r2SCAN meta-GGA predicts that TiVCN (R3m) (at 7.5 GPa) has a lowest optical phonon at the zone centre (negative if imaginary) of 200.2 cm⁻¹.
EAM (force field) predicts that NiFe₂W (P4/mmm) (remark: doubtful: it relaxed to a cell whose proportions differ from the given one's by over 8%) has a lowest optical phonon at the zone centre (negative if imaginary) of 106.1 cm⁻¹.
r²SCAN+rVV10 gives Mo₂ReNbSe₈ (Pmm2) (-1.5% biaxial strain in the (010) plane) a lowest optical phonon at the zone centre (negative if imaginary) of 28.16 cm⁻¹.
HSE06 hybrid DFT gives GaCo₃Sc₂ (R-3m) (-0.5% uniaxial strain along [1-100]) a lowest optical phonon at the zone centre (negative if imaginary) of 92.16 cm⁻¹.
GFN1-xTB (tight binding) predicts that Al₄NAs₃ (Pmm2) (on the lattice of Ga4NAs3) has a lowest optical phonon at the zone centre (negative if imaginary) of 66.64 cm⁻¹.
SevenNet-l3i5 (machine-learned potential) gives Rh4Zn3Al (I4/mmm) a lowest optical phonon at the zone centre (negative if imaginary) of 118.9 cm⁻¹.
r2SCAN meta-GGA predicts that Ge₄O₂SBr₂ (C2/m) has a lowest optical phonon at the zone centre (negative if imaginary) of -94.30 cm⁻¹, a mean electronic relative permittivity of 7.117 and a long-wavelength refractive index (mean over directions) of 2.668.
PET-OMat-S (machine-learned potential) gives Sc2GaP (Cmcm) a lowest optical phonon at the zone centre (negative if imaginary) of 77.36 cm⁻¹.
MACE-MPA-0 (machine-learned potential) predicts that Ru₂ZrHfSb₂ (P-4m2) (+2.4% uniaxial strain along [110]) has a lowest optical phonon at the zone centre (negative if imaginary) of 91.29 cm⁻¹.
GGA-PBEsol predicts that ordered InP₀.₇₅Sb₀.₂₅ (P-43m) has a lowest optical phonon at the zone centre (negative if imaginary) of 52.08 cm⁻¹, a mean lattice thermal conductivity at 300 K of 16.62 W/(m K) and a mean lattice thermal conductivity at 300 K with a single isotope of each element of 16.70 W/(m K).
GGA-PBEsol predicts that Ir₄TaMg₃ (P4/mmm) has a lowest optical phonon at the zone centre (negative if imaginary) of 99.97 cm⁻¹, a resistivity from phonons at 300 K (in the basal plane) of 5.585 μΩ cm, a resistivity from phonons at 300 K (along c) of 3.327 μΩ cm, an electron-phonon coupling constant λ of 0.113 and an electrons' mean free path at 300 K of 36.93 nm.
GGA-PBEsol predicts that KNbO3 (Amm2) has a lowest optical phonon at the zone centre (negative if imaginary) of -47.16 cm⁻¹, a mean electronic relative permittivity of 5.550 and a long-wavelength refractive index (mean over directions) of 2.356. When it is measured, the electronic permittivity is 4.69 and the refractive index is 2.3.